Calculated properties

We ran HSE on La2AuGe in P4/mmm, No. 123 and found that its density of states within about 0.2 eV of the Fermi level is 0.617 states/eV per atom and its mean Fermi velocity is 4.516 10⁵ m/s.
When a neutral Hf vacancy (site 1 of 2) in Hf4GaC2Se in P-6m2 (32-atom cell, from the pure elements) is calculated with GGA-PBEsol, the defect formation energy is 4.50 eV.
We ran r²SCAN+rVV10 on the (010) face of Ca2NiCuSn4 in Amm2, No. 38 (film thickness 8.7 Å) and found that its density of states within about 0.2 eV of the Fermi level is 0.470 states/eV per atom.
When BaSiSe3 in C2/m, No. 12 is calculated with HSE, the calculated band gap is 3.11 eV.
When the (100) face of CaNiO3 in I4/mcm, No. 140 (film thickness 10.1 Å) is calculated with GGA-PBEsol (remark: doubtful: the cell isn't fully relaxed), the surface energy is 0.92 J/m².
We ran r²SCAN+rVV10 on a Bi_Ba center in Ba2LaTaO6 in R-3, No. 148 (1 of 6 replaced) and found that its substitution energy is 6.13 eV.
When a two-dimensional structure of MnPt3O8 in R-3m, No. 166 (2-layer) is calculated with r²SCAN (remark: not the ground state), the calculated band gap is 1.54 eV.
When the (001) face of MnSe2O5 in C2/c, No. 15 (film thickness 10.2 Å) is calculated with HSE, the surface energy is 0.16 J/m².
When the (001) face of ScWN3 in P21/m, No. 11 (film thickness 15.0 Å) is calculated with MS2, the electron affinity is 3.55 eV.
We ran r²SCAN on Y3Sn3Ge in Cmcm, No. 63 and found that its volume is 26.3 Å³ per atom.
We ran r²SCAN on a Nb_Hf center (13-fold site) in Hf6RhSn2 in P-62m, No. 189 (1 of 18 replaced) and found that its density of states within about 0.4 eV of the Fermi level is 0.712 states/eV per atom.
When S substituting for O in Ba2ScZrO6 in Fm-3m (1 in 18) is calculated with HSE (remark: doubtful: it includes the strain energy of another functional's geometry), the substitution energy is 2.58 eV.
We ran GGA-PBEsol on Mg substituting for Cu in Ca2CuO3 in Immm (1 in 5) and found that its substitution energy is -2.56 eV.
When a Pb_As center in Ba2Pt6GeAs in R-3m, No. 166 (1 of 4 replaced) is calculated with r²SCAN, the substitution energy is 2.19 eV.
When AlGaSSe2 in Cc is calculated with HSEsol, the calculated band gap is 2.72 eV.
We ran r²SCAN on Zr3Rh2PdAl2In in Amm2, No. 38 and found that its density is 7.776 g/cm³, its mean distance to the nearest neighbour is 2.665 Å, its lattice constant a is 3.436 Å, its lattice constant b is 12.62 Å, its lattice constant c is 7.433 Å and its mean distance from Al to its 4 nearest neighbours is 2.623 Å.
We ran GGA-PBEsol on a neutral Ru vacancy in Sc3Ru3Ge2Si in P-62m (27-atom cell, from the pure elements) and found that its defect formation energy is 2.40 eV.
When SrLa4 in I4/mmm is calculated with OFR2 (remark: doubtful: it includes the strain energy of another functional's geometry), the energy of formation is 0.06 eV per atom.
We ran r²SCAN+rVV10 on a two-dimensional structure of GeSe in R-3m, No. 166 (3-layer) and found that its mean distance to the nearest neighbour is 2.543 Å, its height between the outermost atoms is 9.247 Å and its mean spacing of the layers is 3.936 Å.
When omega-phase Ti is calculated with vdW-DF3-opt1, the density of states within about 0.4 eV of the Fermi level is 1.218 states/eV per atom.
We ran HSE on an In_Si center in Fe3Si in P63/mmc, No. 194 (doped with 25% indium) and found that its density of states within about 0.4 eV of the Fermi level is 0.379 states/eV per atom, its spin polarisation near the Fermi level is -38.01 %, its net spin moment of the cell is 33.87 μB and its largest spin moment on one atom is 3.047 μB.
When the (101) surface of Sr2SbBr in I41/amd (17.5 Å film) is calculated with DFT-LDA, the electron affinity is 2.25 eV.
We ran GGA-PBEsol on the (100) face of Pb4SnS3Se2 in Imm2, No. 44 (film thickness 8.4 Å) and found that its ionization potential is 4.59 eV.
We ran rev-vdW-DF2 on a two-dimensional structure of HfTiS2Se2 in P2/m, No. 10 (1-layer) and found that its density of states within about 0.2 eV of the Fermi level is 0.142 states/eV per atom.
When the (11-20) face of GaBP2 in P3m1, No. 156 (film thickness 8.7 Å) is calculated with MS0 (remark: doubtful: it includes the strain energy of another functional's geometry), the surface energy is 0.43 J/m².
We ran HSE on Nb substituting for Sc (next to 4 Ga, 3 Pd and 1 Rh) in Sc4RhPdGa2 in R-3m (1 in 16) and found that its substitution energy is 1.15 eV.
We ran GGA-PBEsol on Ga12Al4AsN13P2 in P3m1, No. 156 (well-separated dopants) and found that its density of states within about 0.4 eV of the Fermi level is 0.042 states/eV per atom.
We ran HSE on Ni5Ge in Cmme, No. 67 and found that its density of states within about 0.4 eV of the Fermi level is 0.370 states/eV per atom, its spin polarisation near the Fermi level is -28.02 % and its largest spin moment on one atom is 0.916 μB.
When Ti3AlC in Cmcm, No. 63 is calculated with HSEsol, the density of states within about 0.4 eV of the Fermi level is 0.469 states/eV per atom.
When Nb12Al13Co in P1, No. 1 (middle pair) is calculated with BEEF-vdW, the density of states within about 0.4 eV of the Fermi level is 0.585 states/eV per atom.
We ran r²SCAN on a neutral Mo vacancy (site 1 of 2) in NbW3Mo2C3 in P3m1 (36-atom cell) and found that its density of states within about 0.4 eV of the Fermi level is 0.436 states/eV per atom.
When a H_i× center in CaRh3Ga2 in P6/mmm, No. 191 (vs. pure elements, 36 atoms/cell) is calculated with HSE (remark: doubtful: it includes the strain energy of another functional's geometry), the defect formation energy is -0.61 eV.